GaSc5N5 (P4/mmm)
functional: DFT (r2SCAN)
heat of formation: -1.85 eV per atom